Calculated properties

Formula & Symmetry & Case & Method & Remark & Result \\
\hline
ordered HfOs$_{2}$Sn$_{0.5}$Ge$_{0.5}$ & R-3m, rhombohedral & - & r2SCAN & - & ρ$_{calc}$ 16.95 g/cc; energy above the convex hull of competing phases 132 meV/atom; atomization energy per atom 6.84 eV per atom \\
CoTaSi & F-43m, cubic & temperature: 300, bands: hse06, carriers: holes, doping: 19 & r2SCAN's bands fitted to HSE06's (with spin-orbit coupling) & - & HSE06+SOC band gap of the bands used 1.67 eV \\
ordered Ba$_{0.5}$Ca$_{0.5}$Hg$_{2}$ (10-13) surface & P6/mmm, hexagonal & - & r2SCAN & - & electron work function 2.92 eV \\
palladium hydride (PdH) & Pbam, orthorhombic & - & r2SCAN with the coupling to phonons & - & γ (r2SCAN) 1.33 mJ/(mol K²) \\
Sc$_{6}$SbO$_{12}$ & R-3, rhombohedral & - & r2SCAN & - & formation enthalpy -3.31 eV per atom \\
Gd2RhIrB4 & P21/m & - & r2SCAN+rVV10 & the magnetic order is undecided & max. atomic moment 6.98 Bohr magnetons; J$_{s}$ 1.61 T; unsigned degree of spin polarisation at E$_{F}$ 14 %; FM stabilisation energy against the most favourable competing order 4 meV per magnetic atom \\
Rb$_{2}$Cs$_{4}$O & I4/mmm, tetragonal & - & r2SCAN & - & modulus of rigidity (G) 2 GPa; E-modulus 5 GPa \\
Ga$_{2}$Pt$_{2}$Ca$_{3}$ & Pbcm, orthorhombic & - & r2SCAN & - & formation enthalpy -0.94 eV per atom \\